Calculated properties

- intermetallic BaMg2Pd (space group Cmcm, no. 63), (130) face: r2SCAN meta-GGA surface energy per unit area 0.64 J/m^2